Simulation summary

Ba replacing Hf next to W replacing Hf in m-hafnium oxide (charge -1, spin 1/2, about C1 symmetry, nucleus: O with 1 W at 2.11 Å and 3 Hf at 2.20 to 2.30 Å, 2.11 Å from the atom with the most spin) was studied in PBEsol on HSE06 geometries, where its isotropic part of the ¹⁷O hyperfine tensor equals -1.97 MHz, its anisotropic ¹⁷O hyperfine coupling constant b (A∥ = a + 2b) equals -5.58 MHz and its local spin population from Voronoi analysis equals 0.050 electrons.

HCl attack on the Hf-O bond of the cluster Hf(OH)$_{3}$-OY(OH)$_{2}$(H$_{2}$O) representing doped or mixed HfO$_{2}$, aqueous phase (3 extra explicit H2O, [preassociated etchant] = 1 M, via initial coordination of the entering group to the metal) was studied in r²SCAN-D4/SMD//B3LYP-D4 (remark: this method missed its lab check; the change with temperature is unreliable; the metal has fewer neighbors than in many solids, so may react far more easily than its film; the metal may hold too few waters; ωB97M-V's barriers on metals are below measured ones; forms with a further bridge, which can be much lower, were left out), where its log10 k (Eyring, per bond, k in s⁻¹, 80 °C, 1 M preassociated etchant) equals 4.4.

Within r2SCAN meta-GGA, oxygen interstitial near the heterointerface of an amorphous Al$_{2}$O$_{3}$ film on amorphous InGa$_{3}$Zn$_{2}$O$_{8}$ (2.2 Å into the amorphous InGa3Zn2O8 from interface 1, bonded to 1 Al + 1 In + 1 Zn at charge +2, bonded to 2 Al + 1 Ga + 1 Zn at charge -2, Fermi level at the VBM of amorphous InGa3Zn2O8, against O2 molecules) (remark: one site in one model; the defect moves or rebonds away from this site; not checked against measurements) is found to have a formation energy, charge state +1 of 0.15 eV.

Ga replacing Hf next to La replacing Hf in HZO in #7 (polar orthorhombic phase, Hf and Zr in alternate (001) planes, charge -1, spin 1/2, about C1 symmetry, nucleus: La with 8 O at 2.31 to 2.93 Å, part of the defect, 4.48 Å from the atom with the most spin) was studied in HSE06 hybrid DFT (remark: this charge is never the stable one), where its local spin population from Voronoi analysis equals 0.017 electrons, its PAW-sphere s spin population of the atom equals 0.002 electrons, its p-orbital spin population in the atom's PAW sphere equals 0.009 electrons, its d-projected spin magnetization within the atom's PAW sphere equals 0.004 electrons and its f-orbital spin population in the atom's PAW sphere equals 0.003 electrons.

Within DFT-LDA, Hf$_{0.5}$Zr$_{0.5}$O$_{2}$ (polar orthorhombic Pca2₁) doped with Be on 3.12% of the cation sublattice and charge-balanced by vacancies on 1.56% of O sites ((111) film with ε$_{xx}$ = ε$_{yy}$ = 0% in the film plane, one Zr$_{16}$Hf$_{15}$BeO$_{63}$ SQS supercell, homogeneous reversal via space group Pbcm, O atoms traversing the cation planes) (remark: not checked against measurements) is found to have a ΔE$_{sw}$ (switching barrier) of 145.8 meV per formula unit, an energy offset of the reversed-polarization state from the starting state, without dopant migration of 0.7 meV per formula unit and a P$_{sp}$ (half the switching charge along c) of 70.9 μC cm⁻².

Within r²SCAN with HSE06 band edges, C replacing Al in alpha-alumina in #167 (remark: the host's gap may be too narrow; this method missed its lab check) is found to have a (0/-) level's depth below the conduction band minimum of 2.94 eV.

Within rev-vdW-DF2//r²SCAN+rVV10, a neutral Si atom on In's site in bare A face of InP(111) reconstructed with 2×2 periodicity (1.80 nm² surface cell) (remark: r2SCAN+rVV10 missed its lab check; may include the trapping of the dopant's carrier) is found to have an energy change on moving the solute from the fifth atomic layer to the top atomic layer (negative if favourable) of -0.05 eV and a ΔE$_{seg}$ from the 5th to the 3rd atomic layer (negative favours segregation) of -0.10 eV.

Within binary-encounter-Bethe (BEB) theory on G0W0 levels//ωB97X-D3(BJ), gaseous GeCl2(py) (name: dichloro(pyridine)germanium) (remark: not checked against measurements) is found to have an electron energy at which the ionization cross section peaks of 68 eV.

Within r2SCAN meta-GGA, Nb diffusion along the [1$\bar{1}$00] symmetric tilt boundary with a (11$\bar{2}$1) boundary plane in hcp Ru (remark: this method missed its lab check) is found to have a segregation energy referenced to the solute's lowest-energy site in bulk Ru (negative values favor segregation) of -0.36 eV.

Within r²SCAN on HSE06 geometries, N on O's site next to N on O's site in α-quartz GeO2 in P3121 (charge -1, spin 1/2, about C1 symmetry, nucleus: Ge with 3 O at 1.74 to 1.76 Å and 1 N at 1.81 Å, 1.81 Å from the atom with the most spin) (remark: this charge is never the stable one) is found to have a germanium-73 quadrupole coupling constant (QCC) of 24.6 MHz and a local spin population from Voronoi analysis of -0.002 electrons.

Within r²SCAN+rVV10, the ligand transfer F* + HCOOH → HCOO* + HF, which hands HCOO to a top Si atom (originally bonded to 3 O and 1 F) on α-cristobalite SiO2(101) with 4.9 F per nm² (1.63 nm² cell) (remark: this method missed its lab check on barriers) is found to have a barrier height measured from the adsorbed state of 0.84 eV, an energy of the TS referenced to the separated reactants of 0.39 eV, an E$_{TS}$ − E$_{products}$(ads) of 0.33 eV and an overall energy barrier, desorption included (largest energy rise from any state to any later state) of 1.02 eV.

Within r²SCAN+rVV10, an isolated Mo adatom on graphene under 3% biaxial tensile strain (remark: functionals disagree on its spin) is found to have a d$_{min}$(adatom–C) at the saddle point of the lowest-energy hopping path of 2.39 Å, a z$_{TS}$ − z$_{top}$(clean) for the lowest-barrier hop of 2.43 Å, a Bader charge at the saddle point of the lowest-barrier hop of 0.38 e and an absolute value of the Hirshfeld-projected spin moment on the adatom, easiest-hop TS of 5.15 μ_B.

Within PBE0-D3(BJ)/SMD//B3LYP-D4, rupture of the Si–N linkage of Si(CH$_{3}$)(OH)$_{2}$-NHSiH$_{3}$ (a molecular model of SiCN) on attack by HF together with H$_{3}$PO$_{4}$ in water (3 additional explicit water molecules, 1 M preassociated etchant, associative pathway) (remark: this method missed its lab check) is found to have a G(reactant complex) − G(separated reactants) at 25 °C of 5.4 kJ/mol, a G$_{rel}$ of the Si–F bond-forming, H-transfer transition state TS1 (25 °C, zero at separated reactants) of 33.6 kJ/mol, a free energy ΔG of the reaction intermediate referenced to infinitely separated reactants (adduct, 25 °C) of -3.2 kJ/mol, a ΔG$_{TS2}$ relative to the free reactants (Si-N breaking, T = 25 °C) of -0.1 kJ/mol and a ΔG of the product complex vs. separated reactants (25 °C) of -56.1 kJ/mol.

a substrate-free Hf$_{0.5}$Zr$_{0.5}$O$_{2}$ film with a thickness of 6 cation layers, cut parallel to the (100) plane of the polar Pca21 crystal (spontaneous polarization along c, alternate-plane Hf/Zr ordering, 1×2 surface cell, unterminated, 2 Sc_Hf and 1 V_O in a 51 Å² cell, dopants in the central cation layers) was studied in r²SCAN+rVV10 (remark: not checked against measurements; the doped film is only metastable; includes a rearrangement of a face), where its solution energy of scandium for host + bixbyite Sc$_{2}$O$_{3}$ → Sc-doped host + monoclinic HfO$_{2}$ equals 0.610 eV per Sc.

the gas-phase ligand exchange Cu(dmap)2 + SiH(CH3)3 → CuH(dmap) + Si(CH3)3(OCH(CH2N(CH3)2)(CH3)) (dmap: 1-dimethylamino-2-propoxide) was studied in ωB97M-V//ωB97X-D3(BJ), where its Eckart transmission coefficient for the highest-energy transition state at 100 °C equals 1, its Eckart transmission coefficient for the highest-energy transition state at 200 °C equals 1, its Eckart transmission coefficient for the highest-energy transition state at 300 °C equals 1 and its Eckart transmission coefficient for the highest-energy transition state at 400 °C equals 1.

Al replacing Zn next to Mg replacing Zn in B4 zinc oxide (charge +1, Cs symmetry, local vibrational mode: the 3rd highest of 9) was studied in r2SCAN meta-GGA, where its mode kinetic energy fraction on the defect Al equals 0.38, its fractional contribution to the mode's kinetic energy from the larger contributor of 2 oxygen atoms 1.79 Å from the defect's aluminum equals 0.37, its fraction of the mode's kinetic energy on an O atom 1.79 Å from the defect's Al (smaller fraction of 2 such atoms) equals 0.16 and its vibration angle of the defect's Al atom with respect to the c-axis equals 20 deg.

An O atom (bonded to 1 In and 3 Zn; 2.85 Å from the defect) at an O vacancy (charge 0; the missing O was bonded to 1 In, 1 Ga and 2 Zn; nearest metals Zn at 1.6 Å, Zn at 1.6 Å, In at 2.0 Å, Ga at 2.3 Å and Zn at 3.3 Å) in amorphous mixed oxide of indium, gallium and zinc in the atomic proportions 2:1:3 was studied in r2SCAN meta-GGA (remark: such values missed their lab check; a learned potential made the glass), where its ¹⁷O quadrupole coupling constant (C_Q) equals 1.55 MHz and its η$_{Q}$ equals 0.35.

the reaction Ta((CH3)3CN)(HN(CH3)2)(N(CH3)2)(NH2)* → Ta((CH3)3CN)(N(CH3)2)(NH2)* + HN(CH3)2* on N-terminated ε-TaN(10-11) was studied in rev-vdW-DF2, where its Ta-N bond length in the transition state (breaking bond) equals 3.26 Å, its magnitude of the imaginary frequency at the transition state in the rigid-slab approximation equals 93 1/cm, its net Bader charge of the adsorbate at the transition state equals -0.26 e and its ΔE$_{ZPE}$‡ for the forward reaction equals -0.13 eV.

an N vacancy with added OH near the interface of Si3N4 on the polar faces of GaN (1.2 Å from the Ga-face GaN (0001) interface (interface 1) into the amorphous Si$_{3}$N$_{4}$) was studied in HSE06 hybrid DFT (remark: one site in one model; the passivant doesn't stay bonded at the defect; this method missed its lab check), where its isotropic part of the 69Ga hyperfine tensor at the atom with the largest spin, charge state +1 equals 1185.9 MHz.

Interstitial N next to a vacancy of Al in Al3Zr in I4/mmm (vacancy on the 4e Al site, D023 structure) was studied in r²SCAN + defect scattering theory (remark: not checked against measurements), where its Δρ$_{0}$,avg/c in the dilute limit equals 38.3 μΩ cm per at.%, its specific residual resistivity along the a axis (dilute limit) equals 27.8 μΩ cm per at.% and its Δρ$_{0}$,c per at.% in the dilute limit equals 59.3 μΩ cm per at.%.

(La, W) co-doped monoclinic ZrO$_{2}$ (P21/c) with 6.25% La and 3.12% W on the cation sites (zero stress, one Zr$_{29}$La$_{2}$WO$_{64}$ special quasirandom structure (SQS)) was studied in HSE06 on r²SCAN+rVV10 geometries (remark: not checked against measurements), where its energy above the polar orthorhombic phase (Pca2_1) equals -39.0 meV per formula unit.

Zr on In's site next to interstitial O in bixbyite In2O3 in Ia-3 (charge 0, spin 1/2, on the In site with 6 O at a mean 2.19 Å, about C1 symmetry, nucleus: In with 6 O at 2.12 to 2.27 Å, 2.59 Å from the atom with the most spin) was studied in PBEsol on HSE06 geometries (remark: this charge is never the stable one), where its local spin population from Voronoi analysis equals 0.004 electrons.

Within r2SCAN meta-GGA, Sb at the Cu(111)/Ru(0001) coincidence interface (1 solute per 0.72 nm², 13:12 surface unit cell match, twist angle 16.1°, Ru strain -2.7% and -2.7%) (remark: this method missed its lab check; an idealized interface, with no sites tried inside the Ru; the conductor would break within itself first) is found to have an effect of solute on work of separation, per solute atom, Rice-Wang (positive = cohesion-enhancing, negative = embrittling), Ru-side fracture surface carrying the solute of -1.94 eV and a work of separation with solute minus that without, per area (solute on the Ru side of the fracture) of -0.43 J/m2.

gaseous POBr (name: bromooxophosphorus) was studied in G0W0@ωB97X-D3(BJ)//ωB97X-D3(BJ), where its IE of occupied level 1, numbered from the top with degenerate levels merged equals 10.9 eV, its IE of occupied level 2, numbered from the top with degenerate levels merged equals 11.4 eV, its IE of occupied level 3, numbered from the top with degenerate levels merged equals 14.2 eV, its IE of occupied level 4, numbered from the top with degenerate levels merged equals 14.9 eV and its IE of occupied level 5, numbered from the top with degenerate levels merged equals 18.6 eV.

Within binary-encounter-Bethe (BEB) theory on Hartree-Fock orbitals with an ωB97M-V threshold, gaseous RuI(CO)3 (name: tricarbonyliodoruthenium) (remark: not checked against measurements) is found to have a σ$_{ion}$ (total, electron impact, 10 eV) of 0.734 Å².

Within PBEsol ΔSCF on r²SCAN+rVV10 geometries, a C atom (bonded to 3 H and N; one of 2 alike) of intact adsorbed SiH3(NMe2) on pristine Mo(110) (adsorption density 0.89 nm⁻²) (remark: its lab check passed, but had no case like this; at best metastable, as a reacted form is lower) is found to have a C 1s core-level binding energy (CLBE, Fermi-level reference, aligned to one measured peak) of 285.42 eV.

A Zn atom (bonded to 4 O; 3.56 Å from the defect) at an O vacancy holding one H (charge +1; as H on metal; the missing O was bonded to 5 Zn; nearest metals Zn at 1.9 Å, Zn at 2.3 Å, Zn at 2.3 Å, Zn at 2.4 Å and Zn at 2.7 Å) in a-Ga-Zn-O (cation ratio Ga:Zn = 1:5) was studied in LAK on r²SCAN geometries (remark: such values missed their lab check; a learned potential made the glass), where its ⁶⁷Zn NQCC (C_Q) equals -21.7 MHz.

WPt2 in Immm was studied in LAK (remark: not checked against measurements), where its Sharvin conductance per unit area through the (001) plane equals 0.489 ×10¹⁵ S/m², its Sharvin conductance per unit area through the (100) plane equals 1.19 ×10¹⁵ S/m², its Sharvin conductance per unit area through the (010) plane equals 0.729 ×10¹⁵ S/m², its Sharvin conductance per unit area through the (110) plane equals 1.04 ×10¹⁵ S/m², its Sharvin conductance per unit area through the (101) plane equals 1.14 ×10¹⁵ S/m² and its Sharvin conductance per unit area through the (011) plane equals 0.689 ×10¹⁵ S/m².

aqueous-phase breaking of the Si–O bond in SiF-O by HF at a corner of the triangular prism Si$_{6}$O$_{9}$, on the edge linking its two triangles, the remaining corners H-terminated, as a cluster model of SiO$_{2}$ (3 additional explicit water molecules, 1 M etchant, associative mechanism) was studied in ωB97M-V/SMD//B3LYP-D4 (remark: this method missed its lab check), where its G(reactant complex) − G(separated reactants) at 25 °C equals 26.7 kJ/mol, its G$_{rel}$ of the Si–F bond-forming, H-transfer transition state TS1 (25 °C, zero at separated reactants) equals 46.2 kJ/mol, its G(first intermediate, adduct) − G(separated reactants) at 25 °C equals 29.5 kJ/mol, its relative free energy of TS2 at 25 °C (Si-O bond formation, separated reactants taken as zero) equals 50.1 kJ/mol, its Gibbs energy ΔG of the 2nd intermediate (addition complex) relative to the infinitely separated reactants at 25 °C equals 47.0 kJ/mol and its G$_{rel}$ of the 3rd intermediate (adduct, T = 25 °C, zero at isolated reactants) equals 36.7 kJ/mol.

Within HISS, N_O point defect close to the interface of amorphous Al$_{2}$O$_{3}$ on amorphous InGaZnO$_{4}$ (d = 5.2 Å from interface 2 into a-Al$_{2}$O$_{3}$, local coordination 3 × Al) (remark: one site in one model; a nearby site is lower; a lower state of another sort isn't counted; includes a wider rearrangement of the stack; not converged with the cell's size; an unsure charge correction; the same calculation in HSE06 missed its lab check) is found to have a Fermi level above the amorphous InGaZnO$_{4}$ VBM at which charge states +5 and +4 have equal formation energy of 1.73 eV and a Fermi level above the amorphous InGaZnO$_{4}$ VBM at which charge states +4 and 0 have equal formation energy of 2.80 eV.

the aqueous oxidation of the Si-Ge bond of SiF3-Ge(SiH3)3 (a cluster model of SiGe) by H2O2 (3 further explicit waters, etchant at 1 mol/L, multistep oxidation) was studied in ωB97M-V/C-PCM//B3LYP-D4 (remark: this method missed its lab check; the change with temperature is unreliable; ωB97M-V's barriers for Ge and SiGe are far above those from measured etch rates), where its log10 of the Eyring rate constant per bond (s⁻¹) at 80 °C and 1 M etchant equals 1.3.

Within PBEsol on r²SCAN+rVV10 geometries, In/Nb-substituted SrZrO$_{3}$ in the perovskite structure (1 Zr-site In and 1 Zr-site Nb per 8 f.u.) (most stable configuration found, fully relaxed, P$\bar{1}$ symmetry, pseudocubic a ≤ b ≤ c) (remark: not checked against measurements) is found to have an average Born effective charge of Nb along the a axis of 7.29 e, a ⟨Z*$_{bb}$⟩ of Nb of 7.22 e, a Born effective charge along c averaged over all Nb ions of 6.65 e, an average Born effective charge of In along the a axis of 3.73 e, a ⟨Z*$_{bb}$⟩ of In of 3.76 e and a Born effective charge along c averaged over all In ions of 4.11 e.